| Crystal | Symmetry | System | Functional | Remark | Result |
|---|---|---|---|---|---|
| interstitial F in loosely packed, low-density amorphous InGaZnO4 (5.53 g/cm³) | - | at a site where it rests at charge -1 as a fluoride ion, with F bonded to Zn at 2.00 Å, In at 2.06 Å, Fermi level at the conduction band minimum, against ½F2 | HSE06 | a learned potential made the glass; not checked against measurements; one site in one model | formation energy of the defect in the -1 charge state -3.89 eV |
| WC | P-6m2 | free-standing (0001) nanofilm (thickness 0.71 nm), 5 atomic layers, both faces W-terminated, with 6.8 H atoms/nm² adsorbed in an ordered layer on the top face, 300 K, current along [11-20] | RPBE on rescaled r²SCAN geometries | not checked against measurements | width-normalized ballistic conductance at ΔEF = -0.2 eV 5.31 G₀/nm; width-normalized ballistic conductance at ΔEF = -0.1 eV 5.87 G₀/nm; width-normalized ballistic conductance at ΔEF = +0.1 eV 6.24 G₀/nm; width-normalized ballistic conductance at ΔEF = +0.2 eV 5.83 G₀/nm |
| amorphous In-Zn-O with In:Zn = 5:1 | - | O atom (of a hydroxyl; neighbours In at 2.26 Å (which has 5 O), In at 2.26 Å (6 O), In at 2.30 Å (5 O); H at 1.020 Å; 1.02 Å from the defect) at interstitial H (charge +1; as a hydroxyl; nearest metals In at 2.6 Å, In at 2.6 Å, In at 2.6 Å, In at 2.8 Å and Zn at 2.8 Å) | r²SCAN with a full core hole | such values missed their lab check; a learned potential made the glass; includes a lasting rearrangement of the glass | O K-edge NEXAFS onset shift referenced to the same atom without the defect 1.72 eV; E_centroid(with defect) − E_centroid(without defect) for the same atom's O K-edge absorption 1.19 eV |
| oxygen vacancy near the HfO2/Ge(001) interface | - | 0.4 Å into the amorphous HfO2 from interface 1, the upper (001) face of Ge against HfO2 | HISS | one site in one model; one charge is only metastable; includes a wider rearrangement of the stack; the same calculation in HSE06 missed its lab check | thermodynamic charge-state transition energy (0/-1) from the top of the germanium valence band 1.48 eV |
| surface reaction SiH3Cl* → SiH3* + Cl* over Si-terminated NiSi2(111) with a preadsorbed Cl density of 9.5 per nm² | - | 1.15 nm² cell | harmonic transition-state theory on rev-vdW-DF2 | this method missed its lab check on clean surfaces' barriers; the surface itself rearranges; the layer rearranges into a higher form than its reference, and a lower one may exist | log₁₀ of the forward rate constant kf (s⁻¹) at 200 °C -20.8; log₁₀ of the forward rate constant kf (s⁻¹) at 300 °C -15.3; log₁₀ of the forward rate constant kf (s⁻¹) at 400 °C -11.5; log10 of the reverse reaction rate per site in s⁻¹ at unit coverages and 300 °C -2.3; log₁₀ of the reaction probability per gas-surface collision at 300 °C, without blocking by the layer -28.1 |
| clean niobium (110) surface | - | ordered monolayer of the amine C12H27N (R-NH2 → RNH2*, R = dodecyl), 5.21 molecules per nm², 2 per cell | r²SCAN+rVV10 on rev-vdW-DF2 geometries | not checked against measurements | SAM formation energy per molecule vs the unfunctionalized surface and gas-phase precursor (negative if exothermic) -1.87 eV; bare-substrate work function 4.68 eV |
| YAl3N4 | Cm | Re on Y's site, an ordered alloy | r²SCAN | - | dNN(Re–N) at q = +1 1.91 Å; Re dopant offset from the lattice site at q = +1 0.23 Å |
| abstraction Al(CH3)2Cl(g) + CF3(g) → Al(CH2)(CH3)Cl(g) + CHF3(g) | - | - | CCSD(T)//ωB97X-D3(BJ) | - | heat of reaction ΔH at 298 K -35.9 kJ mol⁻¹ |
| α-quartz SiO2 | - | defect pair of the lithium interstitial and a substitutional aluminum impurity at the silicon site, charge 0 | r²SCAN | - | Si Bader charge (mean of 2 atoms, 3.7 Å from defect centre) 3.22 e; Bader charge of one Si atom 3.9 Å from the defect center 3.22 e; Bader charge of one Si atom 4.0 Å from the defect center 3.23 e |
| diamond cubic Si | Fd-3m | defect pair of tellurium at a substitutional site and carbon at a substitutional site, net spin 1 μB at charge +1 and 0 μB at charge 0 | r²SCAN | such values missed their lab check | E(q = +1, Req of q = 0) − E(q = +1, Req of q = +1) 0.09 eV; Huang–Rhys factor for lattice relaxation after the charge-state change 0 → +1, evaluated in charge state +1 2.7; effective vibrational quantum ħΩ at charge +1 along the generalized coordinate Q between charge states +1 and 0 34 meV; E(q = 0, Req of q = +1) − E(q = 0, Req of q = 0) 0.09 eV; Huang–Rhys factor for lattice relaxation after the charge-state change +1 → 0, evaluated in charge state 0 2.6; effective vibrational quantum ħΩ at charge 0 along the generalized coordinate Q between charge states +1 and 0 36 meV |
| wurtzite GaN | P63mc | defect pair of the lithium interstitial and a substitutional indium impurity at the gallium site, charge +1, atom: Li with 3 N at 1.89 to 1.95 Å and 6 Ga at 2.29 to 2.43 Å, part of the defect | PBEsol ΔSCF on r²SCAN geometries | such values missed their lab check, which had only other elements | Li 1s core-level binding energy shift relative to substitutional Li on the Ga site in charge state -2 3.55 eV |
| TaCl5 adsorbed on a free monolayer of WSe2 | - | coverage 0.66 per nm², intact | ωB97M-V//r²SCAN+rVV10 | not checked against measurements | adsorption energy (negative if bound) -0.60 eV |
| reaction Si2H6* → 2 SiH3* on Ru/Si-terminated CsCl-type RuSi(110) precovered with 14.4 Si per nm² | - | 0.97 nm² cell | harmonic transition-state theory on optB88-vdW//rev-vdW-DF2 | the same calculation in rev-vdW-DF2 missed its lab check on clean surfaces' barriers; the surface itself rearranges | log₁₀ of the forward rate constant kf (s⁻¹) at 200 °C -1.1; log₁₀ of the forward rate constant kf (s⁻¹) at 300 °C 1.2; log₁₀ of the forward rate constant kf (s⁻¹) at 400 °C 2.8; log10 of the reverse reaction rate per site in s⁻¹ at unit coverages and 300 °C -5.0; log10 of the reactive sticking probability at 300 °C -10.2 |
| decomposition of adsorbed SiBr2Cl2 to adsorbed SiBrCl2 and adsorbed Br on silicon-terminated HfSi(210) (indexed with b < c < a) | - | - | rev-vdW-DF2 | not checked against measurements | reaction energy with each species adsorbed separately -2.31 eV |
| Ir | Fm-3m | yttrium replacing iridium at the pure edge (1/2)⟨110⟩ dislocation, Burgers vector 1/2⟨110⟩, line along ⟨112⟩, glide plane (111), one defect per 9.4 Å of line | PBEsol | the same calculation in r2SCAN missed its lab check in other metals | binding energy to the dislocation (positive = attractive) 3.40 eV |
| wurtzite ZnO doped with 16.7% Mn on the cation sites | - | stress-free, one quasi-random Zn40Mn8O48 cell | r²SCAN+rVV10 | - | theoretical density 5.540 g/cm³ |
| Mg3CdTe4 | P-43m | substitutional arsenic impurity at the tellurium site, an ordered alloy | DD-RSH-CAM | a further charge may be stable; this method missed its lab check | minimum stable charge state -1 e |
| Si-C bond rupture in the Si(OH)3-CF3 model cluster by acid hydrolysis with H3O⁺(aq), representing a pristine or plasma-processed low-k film | - | 3 further explicit waters, etchant at 1 mol/L, associative path | LC-ωPBE-D3(BJ)/SMD//B3LYP-D4 | this method missed its lab check; probably too high, as the hydronium must stay beside the bond | overall free-energy barrier ΔG‡ (25 °C, largest climb from the reactants or any earlier minimum) 160.3 kJ mol⁻¹; per-bond log10 TST rate (rate in s⁻¹) for 1 M etchant at T = 25 °C -15.3 |
| C | Fd-3m | lithium at a substitutional site, net spin 2 μB at charge -1 and 1 μB at charge -2 | DD-r²SCAN | such values missed their lab check | FWHM at 0 K of the luminescence from electron capture by a centre of charge -1 0.28 eV; spectral width of the emission at T = 0 K (h⁺ capture, initial q = -2) 0.27 eV |
| reaction SiF4* → SiF3* + F* on Si-terminated IrSi(011) (axes b < a < c) precovered with 15.3 Si per nm² | - | 1.57 nm² cell | harmonic transition-state theory on RPBE//rev-vdW-DF2 | the surface itself rearranges; the layer is metastable; DFT didn't follow the whole path; the reactant is unbound in this method, so this means little | log₁₀ of the forward rate constant kf (s⁻¹) at 200 °C 1.0; log₁₀ of the forward rate constant kf (s⁻¹) at 300 °C 2.8; log₁₀ of the forward rate constant kf (s⁻¹) at 400 °C 4.1 |
| gaseous ReBr5 | - | name: rhenium pentabromide | binary-encounter-Bethe (BEB) theory on G0W0 levels//ωB97X-D3(BJ) | not checked against measurements | maximum total electron-impact ionization cross section 27.3 Å²; electron energy at the peak of the ionisation cross section 61 eV |
| (Na, Ta) co-substituted perovskite SrTiO3 (1 Na on Sr sites and 1 Ta on Ti sites per 8 formula units) | - | one quasi-random cell, stress-free, space group Cm, pseudocubic axes a ≤ b ≤ c | r²SCAN+rVV10 | not checked against measurements; omits the quantum motion that keeps real SrTiO3 non-polar; includes local shifts around the defects | average polar shift of Ti in the a direction 0.056 Å; average b-axis polar displacement of titanium atoms 0.057 Å; polar displacement parallel to c averaged over titanium sites 0.057 Å |
| amorphous In-Ga-Zn oxide (In:Ga:Zn = 3:1:2) | - | O atom (bonded to 1 In, 1 Ga and 2 Zn; 2.52 Å from the defect) at an O vacancy (charge +2; the missing O was bonded to 2 In and 1 Zn; nearest metals Zn at 2.2 Å, In at 2.6 Å, In at 2.6 Å, Zn at 2.9 Å and In at 3.1 Å) | LAK on r²SCAN geometries | such values missed their lab check; a learned potential made the glass | C_Q(¹⁷O) 3.56 MHz |
| clean amorphous HfO2 | - | C atom (bonded to 3 H and C) of intact adsorbed EtOH, coverage 0.84 per nm² | HSE06 ΔSCF on r²SCAN+rVV10 geometries | not checked against measurements; one small patch, and a learned potential made the glass; at best metastable, as a reacted form is lower | ΔEB(C 1s) vs. CH3CH2OH(g) (C atom bonded to 3 H atoms and to C) -0.12 eV |